| Compound | Functional | Longitudinal speed of sound in a polycrystal [km/s] | Transverse speed of sound in a polycrystal [km/s] | Elastic Debye temperature [K] |
|---|---|---|---|---|
| fluorite-type barium dichloride | PET-MAD-S 1.6 (machine-learned potential) | 3.695 | 1.888 | 196.4 |